Simulation summary

Task: estimate the PBEsol result for SnCdPb3S5 in No. 160 (+0.5% axial strain in the [0001] direction).
Answer: energy difference ΔE with respect to the unstrained lattice 0.107 meV atom⁻¹ and stress along the uniaxial loading direction (positive for tension) 0.286 GPa

Q: What does MS-PBEl give for Ga4InMgS8 in No. 216?
A: The density of states N(E) averaged over approximately EF ± 0.4 eV is 0.194 states/eV per atom.